| compound | symmetry | functional | principal component of the electric field gradient at the cesium site [×10²¹ V/m²] | (V_xx − V_yy)/V_zz at the Cs site | magnitude of the Cs quadrupole coupling constant [MHz] | highest-frequency Cs NQR line [MHz] | principal component of the electric field gradient at the nickel site [×10²¹ V/m²] | (V_xx − V_yy)/V_zz at the Ni site |
|---|---|---|---|---|---|---|---|---|
| CrCs₂NiS₄ | Fddd | r²SCAN+rVV10 | 2.16 | 0.92 | 0.179 | 0.035 | -1.67 | 0.56 |